orthorhombic hafnium silicate (HfSiO$_4$) (Cmmm, no. 65) was studied in PBEsol, where its hole effective mass (harmonic mean over directions) equals 1.690 m0.

PCl3 (P63) was studied in r2SCAN+D3(BJ) (remark: doubtful), where its hole effective mass (harmonic mean over directions) equals 2.905 m0.

trigonal Sr$_2$SnMnO$_6$ (P$\bar{3}$m1, no. 164) was studied in rVV10+U (remark: not the ground state), where its hole effective mass (harmonic mean over directions) equals 1.747 m0 and its largest local magnetic moment (spin contribution) equals 2.984 Bohr magnetons.

monoclinic GeSi$_{11}$ (C2, no. 5) (+1.5% shear, axes [100] and [010]) was studied in LDA, where its hole effective mass (harmonic mean over directions) equals 0.217 m0, its total energy per atom referenced to zero strain equals 1.055 meV per atom and its stress in shear equals 1.125 GPa.